Simulation summary

compound & space group & case & functional & remark & ¹⁷O quadrupolar coupling constant CQ [MHz] \\
\hline
HfO2 & Pca21 & C on O's site next to Si on Hf's site, charge -1, spin 1/2, on the O site with 4 Hf at a mean 2.18 Å, about C1 symmetry, nucleus: O with 4 Hf at 2.11 to 2.29 Å, 2.75 Å from the atom with the most spin & PBEsol on HSE06 geometries & this charge is never the stable one; the electron may be partly the host's own; the sign means little, as η is near 1 & -0.96 \\